Computed values

* CoNi2Pd in I-4m2, tetragonal, (100) slab, slab thickness = 7.1 Å: HSE vacuum work function 4.25 eV
* Cd3Mg2Te5 in Imm2, orthorhombic, (100) slab, slab thickness = 4.6 Å: HISS CBM depth below vacuum 3.00 eV